DFT results

PBEsol at r2SCAN's lattice gives a complex of nitrogen at a substitutional site and gallium at a substitutional site (N_Si–Ga_Si) in silicon-I (C3v-symmetric defect, net charge 0) a mean bond length d_N–Si from the defect N to its 3 nearest Si atoms (64-atom host supercell, 1×1×1 k-mesh) of 1.920 Å.